First-principles data

With r2SCAN, we obtain for AgGa5Se4S4 (P-42m) a mn* parallel to the (001) plane of 0.22 m0 and a c-axis electron effective mass of 0.24 m0.
Calculations on TlBa2PaO6 (C2/m) with r2SCAN yield a conduction-band effective mass 11° off the bc-plane normal of 2.2 m0, an effective mass of electrons at an angle of 11° to the crystallographic c axis of 3.4 m0 and a conduction-band effective mass along b of 8.0 m0.
Calculations on orthorhombic Ca3PdSb2 (Pnma) with r2SCAN+rVV10 yield a c-axis electron effective mass of 0.53 m0, a conduction-band effective mass along b of 0.61 m0 and an electron effective mass along the a axis of 0.73 m0.
With r2SCAN, we obtain for Mg2ZnTeO6 (R3) a mn* parallel to the (001) plane of 0.41 m0 and a c-axis electron effective mass of 0.37 m0.
Calculations on Cu2TiSe3 (C2/m) with r2SCAN yield a conduction-band effective mass along b of 0.62 m0, an electron m* at 14° relative to [101] of 1.4 m0 and an effective mass of electrons at an angle of 29° to the crystallographic c axis of 8.5 m0.
Calculations on M-yttrium niobate with r2SCAN yield an effective mass of electrons at an angle of 8° to the crystallographic c axis of 1.1 m0, a conduction-band effective mass 8° off the bc-plane normal of 2.0 m0 and a conduction-band effective mass along b of 4.6 m0.
Calculations on monoclinic C10H12N2O5S (P21) with r2SCAN+rVV10 yield a c-axis electron effective mass of 2.1 m0, a conduction-band effective mass along b of 2.4 m0 and a conduction-band effective mass along the bc-plane normal of 30 m0.
With r2SCAN+U, we obtain for α-lithium hexafluorovanadate(III) an electron effective mass along the a axis of 29 m0 and a conduction-band effective mass along b of 40 m0.
With r2SCAN+rVV10, we obtain for monoclinic Rb2Tl3GaBr6 (C2/m) a conduction-band effective mass along b of 0.35 m0, a c-axis electron effective mass of 0.37 m0 and a conduction-band effective mass along the bc-plane normal of 2.1 m0.
With r2SCAN+rVV10, we obtain for monoclinic boron diselenide (P21/c) a conduction-band effective mass along b of 0.95 m0, an electron effective mass along the a axis of 4.5 m0 and an effective electron mass along c* of 39 m0.
With r2SCAN+rVV10, we obtain for PtGe2Te2Se2 (C2/m) an effective mass of electrons in the [10−1] direction of 0.071 m0, a conduction-band effective mass along b of 0.15 m0 and an electron m* at 14° relative to [101] of 0.23 m0.
With r2SCAN+rVV10, we obtain for rhombohedral CsRb2SbCl6 (R3) a mn* parallel to the (001) plane of 6.8 m0 and a c-axis electron effective mass of 6.9 m0.
With r2SCAN+rVV10, we obtain for triclinic LaCe2I6 (P-1) an effective electron mass at 4° to the a direction of 19 m0.
Calculations on trigonal GdMnSbO6 (P312) with r2SCAN+U yield a mn* parallel to the (001) plane of 8.9 m0 and a c-axis electron effective mass of 8.4 m0.
Calculations on triclinic C15H10Cl2N4O2 (P-1) with r2SCAN+rVV10 yield a conduction-band effective mass 5° off the bc-plane normal of 3.1 m0, an electron mass 16° off the ab-plane normal of 6.4 m0 and an electron effective mass me* (10° off the b-axis) of 26 m0.
Calculations on rhombohedral RbCoAsO4 (R-3) with r2SCAN+U yield a mn* parallel to the (001) plane of 0.42 m0 and a c-axis electron effective mass of 0.54 m0.